Computed values

We ran DFT-r2SCAN on Ta on Sc's site in cubic Sc2O3 in Ia-3 (on the 24d site with 6 O neighbours at a mean 2.12 Å) (remark: this charge state isn't settled) and found that its closest tantalum–oxygen distance, charge state -2 is 2.03 Å and its displacement of Ta from the lattice site in charge state -2 is 0.49 Å.

We ran DFT-HSE06 on the tantalum interstitial in monoclinic ZrO2 and found that its closest tantalum–oxygen distance, charge state -1 is 2.06 Å.

When interstitial Ta in HfSiO4 in I41/amd is calculated with DD-RSH-CAM (remark: this charge state isn't settled), the closest tantalum–oxygen distance, charge state -1 is 2.09 Å, the closest tantalum–oxygen distance, charge state -2 is 2.19 Å, the closest tantalum–oxygen distance, charge state -4 is 1.97 Å and the closest tantalum–oxygen distance, charge state -5 is 2.03 Å.